Computed values

* a regular Ge-Ge bond near the interface of GeO2 on Ge(001) (model 2), 0.0 Å into the Ge from interface 1, at a site bonded to 3 Ge + 1 O: r2SCAN meta-GGA (remark: one site in one model; shallow levels aren't counted) charge state of lowest formation energy over the whole Ge band gap 0.00 e